formula & case & theory & remark & result \\
\hline
gaseous SbOF⁻ & doublet, anion of: fluorooxoantimony & ωB97X-D3(BJ) & - & harmonic wavenumber of normal mode 1 of 3 in order of increasing frequency 219 cm⁻¹; harmonic wavenumber of normal mode 2 of 3 in order of increasing frequency 482 cm⁻¹; harmonic wavenumber of normal mode 3 of 3 in order of increasing frequency 816 cm⁻¹ \\
H/Si(110) (H-capped everywhere but the reacting site) & loss peak (mostly the Si-H stretch of SiH bonded to three Si; the lower in wavenumber of 2 such) in the infrared difference spectrum (after less before, reacting groups only, field normal to the surface, 20 cm-1 line width) of the step SiH2CH3* → SiH* + CH4(g) (at two bonded surface atoms (Si-SiH2CH3 and Si-H)), cell covering 1.3 square nanometres & r2SCAN+rVV10 & the product may have lower forms & harm. freq. 2143 cm⁻¹ \\